Calculated properties

At the DFT-HSE06 level, Ga substituting for Zn (6-fold site) in Zn2VO4 in Imma (1 in 8) (remark: doubtful) shows a computed largest gap near EF of 1.607 eV.